We ran LDA on GaAl$_2$BP$_4$ [Amm2] and found that its volume per atom is 17.6 Å3/atom.
When TaSi$_3$C$_4$ [R3m] is calculated with OFR2, the volume per atom is 11.4 Å3/atom.
When TiIrAl5 [P4/mmm] is calculated with HISS, the volume per atom is 16.0 Å3/atom.
We ran r2SCAN-L on niobium diboride (NbB$_2$) [P6$_3$/mmc] and found that its volume per atom is 9.9 Å3/atom.
When BaCuSn3 [I4mm] is calculated with PBEsol, the volume per atom is 26.0 Å3/atom.
When YAgOTe [R$\bar{3}$m] is calculated with AM05, the volume per atom is 20.3 Å3/atom.
When LaAuCuGa [R3m] is calculated with vdW-DF-cx, the volume per atom is 20.5 Å3/atom.
When the zinc aluminum hafnium nitride ZnAl$_2$HfN$_4$ [I$\bar{4}$2m] is calculated with HSE06, the volume per atom is 11.9 Å3/atom.